ZnAu₄Sr₂Ge₃ (P-4m2); HSE; density of states within about 0.4 eV of the Fermi level: 0.344 states/eV per atom
Ga₂In₂STe₅ (Cm), (010) slab, 4.2 Å film; r²SCAN; calculated band gap: 1.6 eV